Simulation summary

optB88-vdW//rev-vdW-DF2 run on the reaction MoO(OH)Br2* + H* → MoOBr2* + H2O* on Mo(111) (remark: this method puts whole depositions too far uphill) finished: reaction energy (each species adsorbed separately) = 0.78 eV
RPBE//rev-vdW-DF2 run on the reaction RuCl2(CO)3* + Al* → RuCl(CO)3* + AlCl* on Ru(0001) (remark: this method puts whole depositions too far uphill) finished: reaction energy (each species adsorbed separately) = -1.23 eV
r²SCAN+rVV10 run on Ir(111) with a terrace F density of 3.9 per nm², etch step *IrF + *F → IrF2(g) (the Ir is an adatom, and takes F from the terrace), lateral cell area of 1.02 nm² (remark: not checked against measurements; the open-shell product is less sure) finished: reaction energy (to the separated products) = 4.40 eV, desorption energy of the gaseous product (from its lowest adsorbed form found) = 3.88 eV
r²SCAN+rVV10 run on amorphous SiO2 with 4.1 OH/nm², reaction pyrrole → NC4H4* + H* (by N-H scission, opening one of the surface's Si-O bonds), lateral cell area: 1.45 nm² (remark: not checked against measurements; one patch of a glass that a learned potential made; the slab has a lower form) finished: reaction energy (from the separated reactants to the adsorbed products) = -0.05 eV
optB88-vdW//rev-vdW-DF2 run on H-transfer step from adsorbed CHCHCHCHCO to the Co(0001) surface, CHCHCHCHCO* → CCHCHCHCO* + H* (remark: not checked against measurements) finished: reaction energy (each species adsorbed separately) = -0.11 eV